Computed values

Ga3AlN4 (space group P3m1)
functional: r2SCAN meta-GGA
mean atomic volume: 11.2 Å^3/atom

tetragonal InAlPSb (space group #115)
functional: r2SCAN meta-GGA
lowest zone-center optical phonon frequency (negative if imaginary): 42.56 1/cm

tetragonal Fe$_2$PtAl$_3$ (space group #123), under uniaxial strain of +2% in the [100] direction, other dimensions fixed
functional: r2SCAN meta-GGA
magnetic moment per atom: 0.59 μB per atom

orthorhombic MgIrRuMnC (space group #47)
functional: r2SCAN+rVV10
remark: not the ground state
density of electronic states g(E) within roughly 0.2 eV on either side of the Fermi level: 0.446 states/eV per atom
degree of spin polarisation around E$_F$: 23.32 %
largest local spin magnetic moment μ$_{spin}$: 3.281 μ_B

rhombohedral AuTaBr$_6$ (space group #148), pressure: 2 GPa
functional: HSE06 hybrid DFT
CBM effective mass: 0.74 mₑ

monoclinic Sn$_3$Te$_4$ (space group #12)
functional: DFT (PBEsol)
lowest zone-center optical phonon frequency (negative if imaginary): 33.98 1/cm

cubic LaPd$_3$B (space group #221)
functional: LDA+U
density of electronic states g(E) within roughly 0.2 eV on either side of the Fermi level: 0.859 states/eV per atom

MoCl6 (space group P-31m)
functional: RS-DDH
computed direct band gap: 2.460 eV

TiAu4 (space group I4/m), -2% biaxial strain in the (001) plane
functional: HSE06 hybrid DFT
remark: doubtful: the average over energy may be far from the value at the Fermi level itself, and can even change the other way
density of electronic states g(E) within roughly 0.2 eV on either side of the Fermi level: 0.406 states/eV per atom

Ca2Ir4InGe3 (space group P-4m2)
functional: rev-vdW-DF2
density of electronic states g(E) within roughly 0.2 eV on either side of the Fermi level: 0.441 states/eV per atom

hexagonal Ni$_3$AgInBi (space group #187)
functional: DFT (PBEsol)
mean atomic volume: 15.9 Å^3/atom

hexagonal Nb$_6$CuAsP (space group #174), +2.4% (0001) biaxial strain
functional: vdW-DF-cx
computed bandgap: 0.00 eV